Calculated properties

At the HSE06-D3(BJ)//r2SCAN+rVV10 level, the ligand transfer F* + Hhfac → hfac* + HF, which hands hfac to a top Ga atom (originally bonded to 3 F and 2 O) on fluorinated β-Ga2O3(010) with 11.6 F/nm² (lateral cell area of 1.37 nm²) (remark: not checked against measurements; the surface is metastable, as it has a lower form) shows an energy of the most strongly bound state found (relative to the separated reactants) of -1.93 eV and a reaction energy (from the most strongly bound state found to the separated products) of 1.00 eV.
At the r2SCAN level, chromium incorporated on the tantalum sublattice (CrTa) in Aurivillius-phase SrBi2Ta2O9 [Cmc21, no. 36] shows a unpaired electrons (charge +1) of 0.0, a unpaired electrons (charge 0) of 1, a unpaired electrons (charge -1) of 2, a unpaired electrons (charge -2) of 3, a local moment on the Cr atom (charge 0, in its PAW sphere) of 1.10 μB and a local moment on the Cr atom (charge -1, in its PAW sphere) of 1.84 μB.
At the LAK on r2SCAN geometries level, a Zn atom (bonded to 4 O; 3.44 Å from the defect) at an O vacancy with one H 2.1 Å away (charge -1; as H on metal; the missing O was bonded to 3 In; the metals nearest to the vacant site are In at 1.7 Å, In at 1.8 Å, In at 2.2 Å, In at 3.6 Å and In at 3.9 Å) in indium zinc oxide (amorphous, 5 In per 1 Zn) (remark: such values missed their lab check; a learned potential made the glass; the structure isn't a minimum in HSE06; metals trap two of the electrons, and in HSE06 such forms are almost never as stable as charge +1; the sign means little, as η is near 1) shows a quadrupole coupling C_Q of ⁶⁷Zn of 33.8 MHz.
According to a mean-field microkinetic model on optB88-vdW//rev-vdW-DF2 (worse than guessing on published processes), W growth on W(110) by thermal ALD, half-cycle A: W(C6H6)2, half-cycle B: (CH3)3CNH2 (doses: 10 Pa for 2 s then 100 Pa for 10 s, with 5 s purges) (remark: this model missed its lab check; the model has no sink for the precursor's carbon, so any that stays limits growth; no growth of W, with solid WC favoured; that may be false, as this functional puts deposition too far uphill; the lack of growth may be false, as a ligand can't leave in the model) has a net W growth per cycle (100 °C) of 0.00 atoms/nm².
According to PBEsol on HSE06 geometries, the niobium-gallium pair (NbZr–GaZr) in baddeleyite (ZrO2) (-1 charge state, S = 1/2, symmetry close to C1) has a net spin on all the Ga atoms of 0.01 electrons, a net spin on all the Nb atoms of 0.65 electrons, a net spin on all the O atoms of 0.22 electrons and a net spin on all the Zr atoms of 0.12 electrons.
At the r2SCAN on HSE06 geometries level, the nitrogen-indium pair (NO–InHf) in monoclinic HfO2 [P21/c, no. 14] (charge +3, spin 1/2, on the O site with 3 Hf at a mean 2.08 Å, about C1 symmetry, nucleus: N with 2 O at 1.34 to 1.37 Å and 2 Hf at 2.43 to 2.58 Å, part of the defect and with the most spin) (remark: in a test radical the isotropic part was over 25% off the all-electron value) shows an isotropic ¹⁴N hyperfine coupling a of 58.1 MHz and an axial ¹⁴N hyperfine coupling b (A∥ = a + 2b) of 40.9 MHz.
According to HSE06 on r2SCAN geometries, diamond:Te (Fd-3m host, 1.56% Te occupancy of the C sites, 2.8×10²¹ dopants per cm³) (regular array of uncharged dopant atoms, r2SCAN-optimized cell of the undoped host, site point group 3m, spin-orbit effects omitted) (remark: not checked against measurements; another form is close in energy, and other methods may prefer it) has a calculated gap between the doped cell's filled and empty bands (at the sampled k-points) of 0.763 eV.
At the HISS level, interstitial O near the interface of Hf0.5Zr0.5O2/SiO2 on Si(001) (0.1 Å inside the Si at interface 4, the lower (001) face against SiO2, bonds to 2 Si in the 0 charge state and to 2 Si in the -2 charge state) (remark: one site in one model; the defect moves or rebonds away from this site; not converged with the cell's size; its depth differs with its charge; the same calculation in HSE06 missed its lab check) shows an effective correlation energy U (charge -1) of -0.29 eV.
According to rev-vdW-DF2, O2 adsorbed on Rh(211) precovered with 7.5 O per nm² (1.07 nm² cell) (remark: an adsorbed state may be short-lived) has a net Bader charge on the adsorbate of -0.49 e, a work function change on adsorption of 0.33 eV and a highest harmonic wavenumber of the adsorbate of 980 cm-1.
According to r2SCAN, an O atom (bonded to 2 In and 1 Zn; to 2 In and 2 Zn without the defect; 2.97 Å from the defect) at an O vacancy holding two H (charge 0; as two H on metals; the missing O was bonded to 2 In and 2 Zn; nearest metals Zn at 2.0 Å, In at 2.1 Å, Zn at 2.5 Å, In at 2.7 Å and In at 3.4 Å) in indium zinc oxide (amorphous, 1 In per 1 Zn) (remark: such values missed their lab check; a learned potential made the glass; the structure isn't a minimum in HSE06) has a quadrupole coupling C_Q of ¹⁷O of -3.98 MHz and a field-gradient asymmetry η of 0.44.
According to HSE06 on r2SCAN geometries, an O atom (neighbours Zn at 1.94 Å (which has 4 O), Zn at 1.95 Å (5 O), Ga at 1.97 Å (5 O), In at 2.50 Å (4 O); 3.4 Å from the defect) at an O vacancy holding one H (charge -1; as H on metal; the missing O was bonded to 1 In, 1 Ga and 1 Zn; nearest metals Ga at 1.5 Å, In at 1.8 Å, Zn at 2.3 Å, In at 3.4 Å and Ga at 3.6 Å) in amorphous In-Ga-Zn oxide (In:Ga:Zn = 1:4:1) (remark: such values missed their lab check; a learned potential made the glass; metals trap two of the electrons, and in HSE06 such forms are almost never as stable as charge +1) has a quadrupole coupling C_Q of ¹⁷O of -3.18 MHz and a field-gradient asymmetry η of 0.66.
At the RPBE ΔSCF on r2SCAN+rVV10 geometries level, an O atom (in C11H10Co2O5; bonded to C, and to Ti of the surface; O-C 1.21 Å, O-surface Ti 2.08 Å) of the adsorbed product of the step CCTBA → CO* + C11H10Co2O5* (CCTBA dissociates at its Co-C bond) on clean TiN(100) surface (areal coverage of 0.86 per square nanometer) (remark: not checked against measurements; the product may have lower forms) shows a core-level O 1s binding-energy shift (relative to O bonded to C in gaseous CCTBA, after adding the adsorbate-free surface's work function) of -4.46 eV.
According to r2SCAN, an O vacancy with added N near the interface of amorphous SiO2 on amorphous InGaZnO4 (1.3 Å into the amorphous InGaZnO4 from interface 1) (remark: one site in one model; a lower structure may be missing; the passivant doesn't stay bonded at the defect; includes a wider rearrangement of the stack; an unsure charge correction; not checked against measurements) has a passivation reaction energy (negative if exothermic) exchanging atoms with N2 molecules (Fermi level at mid-gap of amorphous InGaZnO4) of 2.09 eV and a passivation reaction energy (negative if exothermic) from NH3, releasing 3/2 H2 (Fermi level at mid-gap of amorphous InGaZnO4) of 3.08 eV.
At the LDA level, GaN in the NaCl (B1) structure containing 16.7% zinc and 16.7% tin on the metal sites (fully relaxed, single Ga32Zn8Sn8N48 SQS) (remark: not checked against measurements) shows a lattice constant a of 4.280 Å.
At the r2SCAN on HSE06 geometries level, the yttrium-yttrium pair (YGe–YGe) in α-quartz GeO2 [P3121, no. 152] (charge -1, spin 1/2, about C1 symmetry, nucleus: Y with 6 O at 2.10 to 2.91 Å, part of the defect, 6.58 Å from the atom with the most spin) (remark: this charge is never the stable one; the isotropic part lacks core polarization) shows an isotropic ⁸⁹Y hyperfine coupling a of 0.02 MHz and an axial ⁸⁹Y hyperfine coupling b (A∥ = a + 2b) of -0.01 MHz.
At the r2SCAN level, vacant O site near the boundary between non-crystalline ZrO2 and non-crystalline SiO2 (site in the amorphous ZrO2 film, 0.6 Å off interface 2, bonds to 1 silicon and 2 zirconium) (remark: one site in one model; one charge is only metastable; the glass itself may hold the carrier; includes a wider rearrangement of the stack; not converged with the cell's size; the same calculation in HSE06 missed its lab check) shows a transition level above valence band of amorphous ZrO2 (-1/-2) of 4.14 eV.